At the DD-PBE0 on HSE06 geometries level, the complex formed by an interstitial fluorine atom and germanium-site boron (F_i–B_Ge) in zinc-blende Si0.5Ge0.5 (an ordered alloy, charge -1, spin 1/2, about Cs symmetry, nucleus: Ge with 1 F at 2.24 Å and 3 Si at 2.35 to 2.36 Å, with the most spin) (remark: this charge is never the stable one; probably depends on the cell's size) shows a N↑ − N↓ in the atom's Voronoi cell of 0.270 electrons.

According to DFT-PBEsol, the band of the symmetric C-H stretch of CH3 bonded to C (one mode per cell) at the reacting site before the step O-Ru(EtCp)* + N2H4 → O-Ru(NHNH2)* + EtCpH (earlier: Ru(EtCp)(dmpd) binds at O-H and loses dmpd as Hdmpd; dmpd = 2,4-dimethylpentadienyl) on α-cristobalite SiO2(101) slab bearing 4.9 single silanols (≡Si-OH) per square nanometer of surface (1.6 nm² cell) (remark: not checked against measurements; another conformer than in r2SCAN+rVV10) has an integrated IR absorption intensity per cell, polarised along the surface normal of 0.0 km/mol.

According to DFT-r2SCAN, the recoil ejection of HfF5 from the surface of initially bare amorphous HfO2, with O replaced by 2 F at 7.5 per nm² (kick along the outward normal to the group HfF5 as a whole with ligands that it shared with its neighbours, which has 2 Hf-F and 4 F-Hf bonds to the surface and whose Hf lies 1.82 Å below the highest atom, 1.19 nm² cell at 0 K) (remark: not checked against measurements; a learned potential made the glass) has an unrelaxed binding energy of HfF5 (cost of removal as a neutral unit, all atoms fixed) of 14.51 eV.

At the DFT-HSE06 level, the complex formed by an interstitial oxygen atom and the carbon self-interstitial (O_i–C_i) in 4H-SiC (net spin 0 μB at charge 0 and 1 μB at charge -1, in a metastable form at charge 0) (remark: such barriers missed their lab check, and real ones can be far lower) shows a classical electron-capture energy barrier from the crossing of the configuration-coordinate curves, initial charge 0 of 0.30 eV, a nonradiative electron capture barrier in the Marcus approximation, charge state 0 before capture of 0.31 eV, an Eb,p (classical, CC diagram, q = -1 before capture) of 1.34 eV and an Eb (Marcus), hole capture, q = -1 of 1.02 eV.

At the DFT-HSE06 level, interstitial Ga near the interface of amorphous SiO2 on amorphous InGaZnO4 (model 2) (2.3 Å into the amorphous SiO2 from interface 2, bonded to 4 O at charge +3, bonded to 1 O at charge +1) (remark: one site in one model) shows a total spin magnetization in charge state +1 of 0.00 μ_B, a length of the shortest bond formed by the Ga atom, with O, charge state +1 of 2.049 angstrom and a Q(Ga) from IAO analysis, charge state +1 of 0.52 e.

At the DFT-HSE06 level, interstitial Ni in α-Al2O3 (R-3c) (net spin 1 μB at charge -1 and 0 μB at charge -2) (remark: one charge is never the lowest (negative U); such values missed their lab check) shows a structural relaxation energy of the q = -1 state from the atomic positions of the q = -2 state of 1.82 eV.

According to r2SCAN-D4//ωB97X-D3(BJ), the gas-phase dissociative ionization e⁻ + Cr(CO)4(NCMe) → Cr(CO)4 + MeCN⁺ + 2 e⁻ (NCMe: acetonitrile) (remark: not checked against measurements) has a thermodynamic threshold energy at 0 K of 13.20 eV.

At the r2SCAN on r2SCAN+rVV10 geometries level, a surface Al atom (bonded to 8 Al, and to O of the adsorbate; 0.2 Å above the adsorbate-free surface's top heavy atom; one of 2 alike) beside intact adsorbed RuO4 on clean Al(111) surface (coverage 0.91 per nm²) (remark: at best metastable, as a reacted form is lower) shows an Al Bader charge (ground state) of 0.90 e and a Bader charge of Al with the core hole (hole charge included) of -0.31 e.

According to DFT-HSE06, the complex formed by an oxygen vacancy and oxygen-site sulfur (VO–SO) in β-Ga2O3 (on the O site with 3 Ga neighbours at a mean 1.91 Å and the O site with 3 Ga neighbours at a mean 1.91 Å, net spin 0 μB at charge +2 and 1 μB at charge +1, in a metastable form at charge +2) (remark: one charge is never the lowest (negative U); one vibration describes it poorly; the host also self-traps holes; from an extrapolated curve; such barriers missed their lab check, and real ones can be far lower) has an Eb (Marcus), hole capture, q = +1 of 0.40 eV.

According to DFT-r2SCAN, P replacing N at a screw-type threading dislocation with a c-type Burgers vector in hexagonal aluminum nitride AlN (P6_3mc, hexagonal) (Burgers vector [0001], line along [0001], lowest core structure found, one defect per 10.0 Å of line) has a distance between P and its closest neighboring atom at the core, charge 0 of 2.42 angstrom, a q_Löwdin(P) at the dislocation core, defect charge q = 0 of -0.34 e, a separation between the most favourable binding site and the centre of the dislocation core in charge state 0 of 1.7 angstrom and an excess Voronoi volume, in the undecorated dislocation core, of the lowest-energy site for defect charge 0 of 24.5 %.

According to rev-vdW-DF2, CHOH adsorbed at Ir(111) with 2.5 nm⁻² of pre-adsorbed Me-amd (1.61 nm² cell, Me-amd: N,N'-dimethylacetamidinate) (remark: this method missed its lab check on clean surfaces) has a formation energy taking CH4(g), H2O(g) and H2(g) as reference states of 1.12 eV.

According to r2SCAN+rVV10//rev-vdW-DF2, the reaction Si2Cl6* → 2 SiCl3* on Co/Si-terminated CoSi(100) precovered with 13.7 Si per nm² (1.17 nm² cell) (remark: the same calculation in rev-vdW-DF2 missed its lab check on clean surfaces' barriers; the barrier may be too low, as DFT didn't follow the whole path; DFT didn't follow the whole path; the slab's lower magnetic state isn't used) has a reaction barrier measured from the adsorbed reactant of 0.82 eV and a transition-state energy referenced to the vapour-phase reactant of 0.20 eV.

At the rev-vdW-DF2 level, an individual platinum adatom on the surface of monolayer 1T-PtS2 (remark: the same calculation in r2SCAN+rVV10 missed its lab check on barriers) shows a ΔE_hop, easy direction of 0.144 eV.

According to DD-r2SCAN, Zn on Ga's site next to Zn on Ga's site in wurtzite GaN (P63mc) (in its lowest form at each charge) (remark: not checked against measurements) has a lowest principal value of the force dipole tensor at defect charge q = 0 (positive when it dilates the crystal) of 1.5 eV, an intermediate eigenvalue of the elastic dipole tensor in charge state 0 (positive for lattice expansion) of 2.1 eV and a maximum eigenvalue of the elastic dipole tensor Pij for q = 0 (positive = expansive) of 8.7 eV.

According to DFT-HSE06, silicon-site silver (AgSi) in beta-Si3N4 (charge +1, spin 2, about Cs symmetry, nucleus: Si with 4 N at 1.71 to 1.76 Å, 1.76 Å from the atom with the most spin, the higher in axial coupling's size of 2 such) (remark: the ground state is unsure; the isotropic part lacks core polarization) has a weakest principal silicon-29 hyperfine coupling of 7.23 MHz, a ²⁹Si A-tensor principal component of second-largest magnitude of 7.88 MHz and a largest-magnitude principal component of A(²⁹Si) of 7.93 MHz.

According to DFT-r2SCAN, vacancy-mediated migration of iridium in hexagonal tungsten carbide WC (P-6m2, hexagonal) (on W's site, paired with a vacancy of W) (remark: this method missed its lab check) has an extrinsic diffusion activation energy (fixed vacancy concentration) of 3.64 eV.